DFT results

harmonic transition-state theory on optB88-vdW//rev-vdW-DF2 run on MoONCl₂* → MoOCl₂* + N* on the Mo/N-terminated β-Mo₂N(001) surface (remark: the same calculation in rev-vdW-DF2 missed its lab check on barriers) finished: log10 of the forward rate constant in s⁻¹ (200 °C) = -4.3, log10 of the forward rate constant in s⁻¹ (300 °C) = -1.2, log10 of the forward rate constant in s⁻¹ (400 °C) = 1.0, log10 of the backward rate constant in s⁻¹ (300 °C, per site at unit coverages) = 0.2